At the r2SCAN level, a threefold-coordinated C adatom atop a second-layer C, bonded to three Si and carrying a dangling bond, near the nitridated SiO2/4H-SiC interface on the polar faces (0.5 Å into the amorphous SiO2 from interface 1, the Si face, (0001), of 4H-SiC against nitrided SiO2, total charge +1, reaction: C-H → bare C + H in a nearby bond) (remark: one path at one site in one model; the bonds that change differ from those named; an end point may not be fully relaxed; the path dips below its end; the same calculation in HSE06 missed its lab check) shows a reaction energy (negative = exothermic) of 2.09 eV.
At the r2SCAN+rVV10//rev-vdW-DF2 level, cyclic C(CH2CH)CHCHCHCH adsorbed on the Ir(100) surface (remark: the same calculation in rev-vdW-DF2 missed its lab check) shows a formation energy (reference species: CH4(g), H2(g)) of 4.74 eV.